Ge(111) covered by 1 ML H (one per top Ge atom), etch step (*Ge)SiF3 + F(g) → *Ge• + SiF4(g) (F• breaking the last Si-Ge back bond, from the Si side), lateral cell area of 1.25 nm² by RPBE//r²SCAN+rVV10 (remark: r2SCAN+rVV10 missed its lab check on barriers; its electronic state is in doubt; no saddle was found; semilocal DFT tends to lower or remove radicals' barriers) → overall barrier including desorption (largest rise from any state to a later one) 0.00 eV
ZnF<sub>2</sub> (110) with one ZnF<sub>2</sub> unit added, ligand transfer F* + Sn(acac)2 → acac* + SnF(acac), which hands acac to the added Zn atom (originally bonded to 5 F), lateral cell area of 1.65 nm² by ωB97M-V//r²SCAN+rVV10 (remark: r2SCAN+rVV10 missed its lab check on barriers; a higher saddle may lie on the way; a lower path may exist; a more strongly bound state lies off this path; the saddle covers only a later part of the step) → overall barrier including desorption (largest rise from any state to a later one) 1.03 eV
near-surface B out-diffusion in W(110), B coverage 1.8 nm⁻², lowest-energy subsurface site (depth ≤ 2.15 Å) → lowest-energy adsorption site by RPBE on rescaled rev-vdW-DF2 geometries (remark: not checked against measurements; a lower route may have been missed) → overall ΔE‡ (no ZPE correction) 1.37 eV
α-cristobalite SiO2(101) with 4.9 single silanols per nm², reaction O-H* + Co(EtCp)2 → O-Co(EtCp)* + EtCpH (first ligand exchange), 1.63 nm² cell by rev-vdW-DF2//r²SCAN+rVV10 (remark: r2SCAN+rVV10 missed its lab check on barriers; a spin crossing wasn't calculated; its electronic state is in doubt) → overall energy barrier including desorption (largest rise from any state to a later one) 2.03 eV
bulkward diffusion of F at tetragonal-phase MoSi<sub>2</sub>(110) (Mo/Si termination), 1.9 F atoms/nm², from the most stable surface site to the most stable site 2.15–4.3 Å below the surface by r²SCAN+rVV10 on rescaled rev-vdW-DF2 geometries (remark: not checked against measurements; the saddle leads to a state with a displaced host atom) → overall ΔE‡ (no ZPE correction) 5.88 eV
migration of the N atom deeper into Rh at its (100) surface, weakest-bound N_ads of 6 per cell (10.4 atoms nm⁻²), starting in the first 2.15 Å below the surface and ending 2.15–4.3 Å below it, both at minimum-energy sites, coadsorbates staying on the surface by r²SCAN+rVV10 on rescaled rev-vdW-DF2 geometries (remark: not checked against measurements; a whole plane shifted sideways, so it may depend on the slab's size; metastable, as a structure with one of the layer's atoms under the surface lies lower) → overall ΔE‡ (no ZPE correction) 0.84 eV
outward H diffusion at the (100) surface of ferromagnetic Ni, hydrogen at 1.8 atoms per nm², moving from its lowest energy minimum at depths of 2.15 to 4.3 Å to its lowest at depths up to 2.15 Å by RPBE on rescaled rev-vdW-DF2 geometries (remark: the same calculation in rev-vdW-DF2 missed its lab check) → overall ΔE‡ (no ZPE correction) 0.43 eV
hydroxylated monoclinic ZrO2(-111), with 2.3 terminal OH, 2.3 bridging OH and 2.3 H2O per nm², etch step *Zr + *OH + HI(g) → *Zr-I + H2O(g) (HI turning OH into H2O), 1.33 nm² cell by rev-vdW-DF2//r²SCAN+rVV10 (remark: not checked against measurements; no saddle was found) → overall energy barrier (largest increase from any state to a subsequent one, including desorption) 1.05 eV